DFT results

[r2SCAN+rVV10] tetragonal BiOCl: theoretical density = 7.76 g cm⁻³, energy relative to the most stable decomposition products = -121 meV per atom, crystal binding energy relative to isolated atoms = 3.74 eV atom⁻¹; vs experiment: density = 7.752 g/cm³ (bismoclite, from X-ray cell)
[DFT-r2SCAN] Ti₂AgZn in I4/mmm, tetragonal: theoretical density = 6.86 g cm⁻³, energy relative to the most stable decomposition products = 79 meV per atom, crystal binding energy relative to isolated atoms = 3.51 eV atom⁻¹, electronic density of states at the Fermi level N(EF) = 0.65 per eV per atom
[rev-vdW-DF2] AcAlI in P3̄m1, trigonal: theoretical density = 5.91 g cm⁻³, energy relative to the most stable decomposition products = -2 meV per atom, electronic density of states at the Fermi level N(EF) = 0.67 per eV per atom
[DFT-r2SCAN] KRuIrSb₂ in P4/nmm, tetragonal: theoretical density = 7.49 g cm⁻³, energy relative to the most stable decomposition products = 89 meV per atom, crystal binding energy relative to isolated atoms = 4.17 eV atom⁻¹, electronic density of states at the Fermi level N(EF) = 0.38 per eV per atom
[r2SCAN+U] Li4Ni3F12 in P-1: theoretical density = 3.88 g cm⁻³, energy relative to the most stable decomposition products = 21 meV per atom
[DFT-r2SCAN] Cr(OH)2 in I4122: theoretical density = 2.85 g cm⁻³, energy relative to the most stable decomposition products = 273 meV per atom, crystal binding energy relative to isolated atoms = 4.04 eV atom⁻¹
[DFT-r2SCAN] SnNb3S6 in R-3m: theoretical density = 4.78 g cm⁻³, energy relative to the most stable decomposition products = 72 meV per atom, crystal binding energy relative to isolated atoms = 5.14 eV atom⁻¹, electronic density of states at the Fermi level N(EF) = 0.54 per eV per atom; vs experiment: SnNb3S6 (hexagonal, Sn-intercalated NbS2): density = 4.707 g/cm³ (calculated from X-ray cell)
[DFT-r2SCAN] CoBr₃ in Cmc2₁, orthorhombic: theoretical density = 3.82 g cm⁻³, crystal binding energy relative to isolated atoms = 2.63 eV atom⁻¹